Simulation summary

DFT (PBEsol) predicts that randomly distributed Sn_Al substitutional defects in ruthenium monoaluminide (RuAl) (Pm-3m) (Al-site fraction 24%, overall site fraction 11.8/100) has a typical distance from Sn to the nearest Sn of 3.10 Å, a typical distance from Sn to the nearest Al of 3.02 Å, a typical distance from Sn to the nearest Ru of 2.62 Å, a typical distance from Al to the nearest Al of 2.97 Å, a typical distance from Al to the nearest Ru of 2.57 Å and a typical distance from Ru to the nearest Ru of 2.97 Å.